Crystal; System; Theory; Remark; Quadrupole coupling C_Q of ¹⁷O [MHz]; Field-gradient asymmetry η
a-InGaZnO4 at a low density of 4.75 g/cm³; "O atom (neighbours In at 2.13 Å (which has 4 O), In at 2.13 Å (5 O), Zn at 2.17 Å (4 O), In at 2.27 Å (5 O); 2.28 Å from the defect) at an O vacancy (charge +2; the missing O was bonded to 3 In and 1 Ga; nearest metals In at 2.4 Å, In at 2.6 Å, Ga at 2.7 Å, In at 3.0 Å and Zn at 3.6 Å)"; r2SCAN; "such values missed their lab check; a learned potential made the glass; the structure isn't a minimum in HSE06; includes a lasting rearrangement of the glass"; 2.61; 0.74